Simulation summary

crystal & case & method & remark & segregation energy relative to a substitutional site in bulk NiSi$_{2}$ (negative = favorable segregation) [eV] \\
\hline
C_Si substitution at the CSL Σ5 (310)[001] symmetric tilt boundary in CaF2-structured NiSi$_{2}$ & X_Si substitutional at the GB, distance to GB plane 0.2 Å, one X atom per 0.92 nm² & r²SCAN & not checked against measurements; the solute relaxes over 1 Å off that site & -1.05 \\